r2SCAN+rVV10 predicts that Tl3ThNp2Te6 (C2/m) has a formation energy of -1.00 eV/atom.
r²SCAN gives Mg$_{5}$CuAg$_{4}$ (P4/mmm, #123) a formation energy of -0.18 eV/atom.
r2SCAN+rVV10 predicts that Ti$_{3}$Se$_{2}$S$_{4}$ (P3m1, #156) has a formation energy of -1.45 eV/atom.
r²SCAN gives Y$_{11}$Ni$_{4}$Zn$_{9}$ (Cmmm, #65) a formation energy of -0.39 eV/atom.
r2SCAN+U gives Ra$_{2}$YV$_{3}$O$_{8}$ (Cmmm, #65) a formation energy of -2.85 eV/atom.
r2SCAN+U gives LiInNpBr$_{6}$ (P$\bar{3}$1c, #163) a formation energy of -1.47 eV/atom.
r²SCAN gives Fe$_{2}$Ni$_{7}$ (P$\bar{3}$1m, #162) a formation energy of -0.04 eV/atom.
r²SCAN predicts that SrMg$_{2}$PtAu (I4mm, #107) has a formation energy of -0.76 eV/atom.
r2SCAN+rVV10 gives EuThAs$_{2}$ (R$\bar{3}$m, #166) a formation energy of -1.66 eV/atom.
r²SCAN gives NaAgAlF$_{6}$ (P4$_{2}$nm, #102) a formation energy of -2.80 eV/atom.
r²SCAN predicts that Nb$_{3}$Fe$_{8}$Cu (R3m, #160) has a formation energy of 0.03 eV/atom.
r²SCAN predicts that Sc$_{2}$Mn (I4/mmm, #139) has a formation energy of -0.02 eV/atom.
r²SCAN predicts that SrLa$_{3}$Pt$_{8}$ (R3m, #160) has a formation energy of -1.11 eV/atom.
r2SCAN+rVV10 gives SrYbPBr (R3m, #160) a formation energy of -1.79 eV/atom.
r²SCAN predicts that Nb$_{3}$CrGa$_{2}$C$_{2}$ (P3m1, #156) has a formation energy of -0.46 eV/atom.
r2SCAN+U gives elpasolite Cs$_{2}$KCeF$_{6}$ a formation energy of -3.55 eV/atom.
r²SCAN predicts that BaAu$_{3}$Si (P4/nmm, #129) has a formation energy of -0.61 eV/atom.
r2SCAN+rVV10 gives Cs(NH$_{3}$)OH (P2$_{1}$/c, #14) a formation energy of -0.86 eV/atom.
r2SCAN+rVV10 predicts that C$_{8}$H$_{16}$MnN$_{6}$O$_{8}$ (P2$_{1}$/c, #14) has a formation energy of -0.59 eV/atom.
r²SCAN predicts that MgVRu$_{2}$ (P4/mmm, #123) has a formation energy of -0.27 eV/atom.
r2SCAN+rVV10 gives Sr2Sn2AsP (P4mm) a formation energy of -0.90 eV/atom.
r2SCAN+rVV10 gives KCeCuTe4 (P4/nmm) a formation energy of -0.99 eV/atom.
r2SCAN+rVV10 gives C$_{13}$H$_{12}$O$_{5}$ (P2$_{1}$, #4) a formation energy of -0.32 eV/atom.
r²SCAN predicts that SrCu2In4 (Pnma) has a formation energy of -0.25 eV/atom.